Simulation summary

At the EAM (force field) level, MoNi7 (#225) shows a bulk modulus B of 167 GPa. According to MACE-MPA-0 (machine-learned potential), CuAgSb2Se4 (#31) has a bulk modulus B of 31 GPa.